Simulation summary

With DFT (r2SCAN), we obtain for 14H-SiC (space group P3m1) a phonon MFP at 50% of cumulative κ$_{L}$ at room temperature from the Boltzmann transport equation with r2SCAN of 541.0 nm, an isotropic average of the lattice thermal conductivity tensor at room temperature without isotopic disorder (phonon Boltzmann equation, r2SCAN meta-GGA) of 382.46 W m⁻¹ K⁻¹, a fractional four-phonon contribution to the inverse lifetime of heat-carrying phonons at room temperature from Boltzmann transport theory at the r2SCAN level of 1.1 % and a κ$_{L}$(isotopically pure)/κ$_{L}$(natural) − 1 (r2SCAN, 300 K) of 12.8 %.
Calculations on Al$_{2}$Ti$_{4}$CO (space group No. 164) with DFT (r2SCAN) yield a phonon MFP at 50% of cumulative κ$_{L}$ at room temperature from the Boltzmann transport equation with r2SCAN of 33.5 nm and a fractional four-phonon contribution to the inverse lifetime of heat-carrying phonons at room temperature from Boltzmann transport theory at the r2SCAN level of 9.7 %.
With DFT (r2SCAN), we obtain for CaFeO4 (space group P2/c) a phonon MFP at 50% of cumulative κ$_{L}$ at room temperature from the Boltzmann transport equation with r2SCAN of 9.8 nm, a fractional four-phonon contribution to the inverse lifetime of heat-carrying phonons at room temperature from Boltzmann transport theory at the r2SCAN level of 10.5 % and a fraction of bulk lattice thermal conductivity retained at a grain size of 50 nm at room temperature (r2SCAN) of 73.2 %.
With r2SCAN+rVV10, we obtain for MnCa$_{2}$S$_{3}$ (space group No. 62) a phonon MFP at 50% of cumulative κ$_{L}$ at room temperature from the Boltzmann transport equation with r2SCAN of 9.6 nm and a fractional four-phonon contribution to the inverse lifetime of heat-carrying phonons at room temperature from Boltzmann transport theory at the r2SCAN level of 7.8 %.
Calculations on SrMg5Bi4 (space group P-3m1) with r2SCAN+rVV10 yield a phonon MFP at 50% of cumulative κ$_{L}$ at room temperature from the Boltzmann transport equation with r2SCAN of 11.0 nm and a fractional four-phonon contribution to the inverse lifetime of heat-carrying phonons at room temperature from Boltzmann transport theory at the r2SCAN level of 14.4 %.
Calculations on Gd3YV4O16 (space group C222) with DFT (r2SCAN) yield a phonon MFP at 50% of cumulative κ$_{L}$ at room temperature from the Boltzmann transport equation with r2SCAN of 38.0 nm, a fractional four-phonon contribution to the inverse lifetime of heat-carrying phonons at room temperature from Boltzmann transport theory at the r2SCAN level of 6.0 % and a κ$_{L}$(isotopically pure)/κ$_{L}$(natural) − 1 (r2SCAN, 300 K) of 0.31 %.
Calculations on Bi$_{2}$Te (space group No. 164) with r2SCAN+rVV10 yield a phonon MFP at 50% of cumulative κ$_{L}$ at room temperature from the Boltzmann transport equation with r2SCAN of 17.9 nm and a fractional four-phonon contribution to the inverse lifetime of heat-carrying phonons at room temperature from Boltzmann transport theory at the r2SCAN level of 18.8 %.
Calculations on Sn$_{2}$Bi$_{2}$Te$_{5}$ (space group No. 164) with r2SCAN+rVV10 yield a phonon MFP at 50% of cumulative κ$_{L}$ at room temperature from the Boltzmann transport equation with r2SCAN of 10.8 nm, a fractional four-phonon contribution to the inverse lifetime of heat-carrying phonons at room temperature from Boltzmann transport theory at the r2SCAN level of 12.0 % and a r2SCAN Boltzmann-transport lattice thermal conductivity κ$_{l}$ along the best-conducting direction at room temperature of 1.32 W m⁻¹ K⁻¹.
Calculations on RbUO3 (space group Pm-3m) with r2SCAN+rVV10 yield a phonon MFP at 50% of cumulative κ$_{L}$ at room temperature from the Boltzmann transport equation with r2SCAN of 15.7 nm and a fractional four-phonon contribution to the inverse lifetime of heat-carrying phonons at room temperature from Boltzmann transport theory at the r2SCAN level of 9.0 %.
With DFT (r2SCAN), we obtain for Ga$_{2}$SrGe$_{2}$O$_{8}$ (space group No. 14) a phonon MFP at 50% of cumulative κ$_{L}$ at room temperature from the Boltzmann transport equation with r2SCAN of 32.5 nm and a fractional four-phonon contribution to the inverse lifetime of heat-carrying phonons at room temperature from Boltzmann transport theory at the r2SCAN level of 13.1 %.
With r2SCAN+rVV10, we obtain for InGeSe (space group R-3m) a phonon MFP at 50% of cumulative κ$_{L}$ at room temperature from the Boltzmann transport equation with r2SCAN of 92.7 nm and a fractional four-phonon contribution to the inverse lifetime of heat-carrying phonons at room temperature from Boltzmann transport theory at the r2SCAN level of 12.9 %.
Calculations on SnMn$_{2}$S$_{4}$ (space group No. 62) with DFT (r2SCAN) yield a phonon MFP at 50% of cumulative κ$_{L}$ at room temperature from the Boltzmann transport equation with r2SCAN of 16.5 nm, a fractional four-phonon contribution to the inverse lifetime of heat-carrying phonons at room temperature from Boltzmann transport theory at the r2SCAN level of 16.3 % and a fraction of bulk lattice thermal conductivity retained at a grain size of 50 nm at room temperature (r2SCAN) of 75.1 %.
With r2SCAN+rVV10, we obtain for Sc2SiSe (space group Cmcm) a phonon MFP at 50% of cumulative κ$_{L}$ at room temperature from the Boltzmann transport equation with r2SCAN of 30.5 nm and a fractional four-phonon contribution to the inverse lifetime of heat-carrying phonons at room temperature from Boltzmann transport theory at the r2SCAN level of 8.4 %.
With DFT (r2SCAN), we obtain for MnSc$_{2}$H$_{6}$ (space group No. 225) a phonon MFP at 50% of cumulative κ$_{L}$ at room temperature from the Boltzmann transport equation with r2SCAN of 43.3 nm and a fractional four-phonon contribution to the inverse lifetime of heat-carrying phonons at room temperature from Boltzmann transport theory at the r2SCAN level of 23.0 %.
Calculations on MoHfSb$_{4}$ (space group No. 8) with DFT (r2SCAN) yield a phonon MFP at 50% of cumulative κ$_{L}$ at room temperature from the Boltzmann transport equation with r2SCAN of 44.8 nm and a fractional four-phonon contribution to the inverse lifetime of heat-carrying phonons at room temperature from Boltzmann transport theory at the r2SCAN level of 2.9 %.
With DFT (r2SCAN), we obtain for GaMg$_{3}$N (space group No. 221) a phonon MFP at 50% of cumulative κ$_{L}$ at room temperature from the Boltzmann transport equation with r2SCAN of 12.4 nm and a fractional four-phonon contribution to the inverse lifetime of heat-carrying phonons at room temperature from Boltzmann transport theory at the r2SCAN level of 13.4 %.
With DFT (r2SCAN), we obtain for EuIr2P2 (space group P3221) a phonon MFP at 50% of cumulative κ$_{L}$ at room temperature from the Boltzmann transport equation with r2SCAN of 54.3 nm and a fractional four-phonon contribution to the inverse lifetime of heat-carrying phonons at room temperature from Boltzmann transport theory at the r2SCAN level of 4.2 %.
Calculations on IrAl$_{6}$O$_{12}$ (space group No. 148) with DFT (r2SCAN) yield a phonon MFP at 50% of cumulative κ$_{L}$ at room temperature from the Boltzmann transport equation with r2SCAN of 45.5 nm and a fractional four-phonon contribution to the inverse lifetime of heat-carrying phonons at room temperature from Boltzmann transport theory at the r2SCAN level of 3.1 %.
Calculations on TiPr$_{3}$Sb$_{5}$ (space group No. 193) with DFT (r2SCAN) yield a phonon MFP at 50% of cumulative κ$_{L}$ at room temperature from the Boltzmann transport equation with r2SCAN of 13.3 nm and a fractional four-phonon contribution to the inverse lifetime of heat-carrying phonons at room temperature from Boltzmann transport theory at the r2SCAN level of 7.0 %.
With r2SCAN+rVV10, we obtain for GdCa$_{2}$O$_{3}$ (space group No. 164) a phonon MFP at 50% of cumulative κ$_{L}$ at room temperature from the Boltzmann transport equation with r2SCAN of 46.3 nm and a fractional four-phonon contribution to the inverse lifetime of heat-carrying phonons at room temperature from Boltzmann transport theory at the r2SCAN level of 6.3 %.
With DFT (r2SCAN), we obtain for stannite-type CFTSe a phonon MFP at 50% of cumulative κ$_{L}$ at room temperature from the Boltzmann transport equation with r2SCAN of 180.6 nm and a fractional four-phonon contribution to the inverse lifetime of heat-carrying phonons at room temperature from Boltzmann transport theory at the r2SCAN level of 15.7 %.
With DFT (r2SCAN), we obtain for Sn$_{2}$Sc$_{2}$Sr$_{2}$O (space group No. 139) a phonon MFP at 50% of cumulative κ$_{L}$ at room temperature from the Boltzmann transport equation with r2SCAN of 23.2 nm and a fractional four-phonon contribution to the inverse lifetime of heat-carrying phonons at room temperature from Boltzmann transport theory at the r2SCAN level of 13.0 %.
With DFT (r2SCAN), we obtain for BaW4O12 (space group Im-3m) a phonon MFP at 50% of cumulative κ$_{L}$ at room temperature from the Boltzmann transport equation with r2SCAN of 37.0 nm and a fractional four-phonon contribution to the inverse lifetime of heat-carrying phonons at room temperature from Boltzmann transport theory at the r2SCAN level of 8.6 %.
With DFT (r2SCAN), we obtain for mullite-type Fe$_{4}$Bi$_{2}$O$_{9}$ a phonon MFP at 50% of cumulative κ$_{L}$ at room temperature from the Boltzmann transport equation with r2SCAN of 67.2 nm and a fractional four-phonon contribution to the inverse lifetime of heat-carrying phonons at room temperature from Boltzmann transport theory at the r2SCAN level of 11.8 %.